Computed values

PBEsol on HSE06 geometries gives W on Hf's site in HfO2 (space group Pca21) (charge -1, spin 3/2, about C1 symmetry) (remark: the electron may be partly the host's own) a sum of Hf atomic spin populations of 0.24 electrons, a sum of O atomic spin populations of 0.72 electrons and a sum of W atomic spin populations of 2.04 electrons. ωB97X-D3(BJ) gives gaseous MoHCpCl2 a total dipole moment of 6.19 D. r²SCAN gives Br trapped at a vacancy of N in tantalum mononitride (TaN) (space group P-6m2) (Br coordinated by 6 Ta and 8 N) an energy quantum of the softest of the three localised bromine vibrations with the host held fixed of 40 meV, a ħω_2 of Br in the frozen host (ω1 ≤ ω2 ≤ ω3) of 40 meV and a highest Br vibrational frequency ħω in the rigid-lattice approximation of 43 meV. PBEsol predicts that magnesium and tungsten co-doped zinc blende AlN, 12.5 at.% Mg and 4.17 at.% W on the cation sublattice (fully relaxed, single Al40Mg6W2N48 SQS) (remark: not checked against measurements) has an a-axis lattice parameter of 4.436 Å. r²SCAN+rVV10//rev-vdW-DF2 gives the reaction NiCl2* + H* → NiCl* + HCl* on Si-terminated NiSi2(111) precovered with 7.8 H per nm² (1.15 nm² cell) (remark: this method puts whole depositions too far uphill; the layer rearranges into a higher form than its reference, and a lower one may exist; it may split as it lands; an adsorbed state may be short-lived) a ΔE of reaction with adsorbates at infinite separation of 0.18 eV. rev-vdW-DF2 gives solid Ga(C14H23N2O2)(Me)2 (C14H23N2O2 has SMILES CC(C1=NC(C(C)C)CO1)=C1[N-]C(C(C)C)CO1) (molecular crystal, space group P212121, 8 formula units per primitive cell, hypothetical packing copied from the Al analogue) a density of 1.299 g/cm^3, a shortest unit-cell edge of 12.430 Å, a length of the second-longest crystallographic axis of 16.725 Å and a lattice constant along the longest cell axis of 17.276 Å. r²SCAN+rVV10 gives a shorted capacitor of polar (Pca21) Hf0.5Zr0.5O2 (001) between Ti-ended TiN(111) electrodes (8 cation planes thick, ordered alloy, rock-salt TiN strained to fit the film, abrupt single-domain model, polarization counted from cubic fluorite, with Y in place of all the outermost cations and 1/2 O removed for each outermost cation at its top interface, polarized away from the top interface, planes counted from the interface that the polarization points away from) (remark: not checked against measurements; the film became distorted at an interface) a local density of states at the Fermi energy in cation plane 7 of 0.042 per eV per cation and a local density of states at the Fermi energy in cation plane 8 of 0.31 per eV per cation. r²SCAN ΔSCF on r²SCAN+rVV10 geometries gives a surface Al atom (bonded to 3 O, and to Cl of the adsorbate; 1.7 Å below the adsorbate-free surface's top heavy atom) beside reacted SiMe3Cl (split into C3H9Si (on O) and Cl (on Al)) on hydroxylated (0001)-oriented α-Al2O3 slab with 5.1 singly coordinated and 5.1 bridging OH groups per nm² (surface concentration Γ = 0.73 nm⁻²) (remark: its lab check passed, but had no case like this; other products may be lower) a XPS chemical shift of Al 2p3/2 from the substrate component of 0.29 eV, an Al 2p3/2 initial-state shift vs. the substrate line of 0.08 eV and a core-hole screening contribution to the Al 2p3/2 BE shift relative to the substrate signal of 0.21 eV. LAK on r²SCAN geometries predicts that an O atom (bonded to 4 In; 2.59 Å from the defect) at interstitial H (charge -1; as a hydroxyl; nearest metals In at 2.5 Å, In at 2.6 Å, In at 2.7 Å, In at 2.9 Å and In at 3.0 Å) in In2O3 (amorphous) (remark: such values missed their lab check; a learned potential made the glass; it may ionize in a larger cell; metals trap two of the electrons, and in HSE06 such forms are almost never as stable as charge +1; the sign means little, as η is near 1) has a NQCC C_Q for ¹⁷O of -0.98 MHz. r²SCAN+rVV10//rev-vdW-DF2 predicts that the elementary step RhH(CO)4* → Rh(CO)4* + H* on CO-covered Rh(111) with 7.9 preadsorbed CO per nm² (slab cell with a surface area of 1.01 nm²) (remark: the same calculation in rev-vdW-DF2 missed its lab check on clean surfaces' barriers; the clean surface was searched harder than the layer; only an estimate, as no saddle converged; the slab's lower magnetic state isn't used; the clean surface's value is doubtful) has a ΔETS relative to the clean surface (gas-phase reference for both) of 1.16 eV. HSE06 on r²SCAN geometries predicts that InGaZnO4 (R3m) with S on 2.78% of the O sites (1.4×10²¹ cm⁻³) (crystal with Ga and Zn in separate layers, periodic array of neutral dopants, site beside 1 Ga and 3 Zn, at the undoped r2SCAN lattice, site symmetry m, no spin-orbit coupling) (remark: not checked against measurements; another form is close in energy, and other methods may prefer it) has a folding-corrected conduction band slope dE/dk relative to the undoped band's, at the energy one electron per dopant would fill up to of 1, a conduction-band unfolding weight at the nominal Fermi energy for one electron per impurity of 97 %, a relative S weight in conduction-band states at the one-electron-per-dopant filling level of 1.5 % and a contribution of the replaced host atom to the conduction band before doping, at the Fermi level for one electron per dopant of 1.2 %. r²SCAN+rVV10//rev-vdW-DF2 gives B_ad on Ir(100) (remark: the same calculation in rev-vdW-DF2 missed its lab check) a formation energy referenced to gas-phase BH3 and H2 of -2.67 eV. CCSD(T)//ωB97X-D3(BJ) predicts that the gas-phase dissociative electron attachment e⁻ + SnCl2(OiPr) → SnCl(OiPr) + Cl⁻ (remark: not checked against measurements) has a thermodynamic threshold (T = 0 K) of -1.79 eV. HSE06 gives the O vacancy in TiN(001)/a-Al2O3/TiN(001) (within the amorphous Al2O3 layer, d = 5.3 Å from the electrode's outermost plane, interface 2, 3 Al neighbours, 8.6×10¹³ cm^-2) (remark: one site in one model; not checked against measurements) a scavenging energy of this site's O into the electrode onto an inner N site, the displaced N moving towards or into the interface (negative if favorable) of 5.52 eV. DD-PBE0 on r²SCAN geometries predicts that one Sb interstitial in hydrogenated amorphous silicon carbide, a-SiC:H, at 42% H (q = 0, cell-to-cell mean) (remark: not checked against measurements; the glass is a bond-switching model; a lower path may be missing) has a barrier for 10 Å migration out of its deepest site of 3.09 eV. r²SCAN+rVV10 gives the etch step *OH + *OH → *O + H2O(g) (H2O forming from OH and a neighbouring OH; once the site has reacted with 2 HBr) on clean IrO2(110) slab (1.20 nm² slab cell) a qTS(H) of the reacting atom (Bader) of 0.62 e.